| compound | symmetry | system | theory | remark | formation enthalpy [eV atom⁻¹] |
|---|---|---|---|---|---|
| N4 Sc3 Ti1 | Pm$\bar{3}$m | - | rSCAN | doubtful: it includes the strain energy of another functional's geometry | -2.14 |
| Al1 Ga3 In2 Sb6 | C222 | - | LDA | doubtful: it includes the strain energy of another functional's geometry | 0.01 |
| Al1 Ga4 Sb5 | Imm2 | - | PET-MAD-S 1.6 (machine-learned potential) | - | -0.24 |
| Mo1 S1 Te3 W1 | - | two-dimensional (2D) nanosheet | PET-OMat-S (machine-learned potential) | - | -0.33 |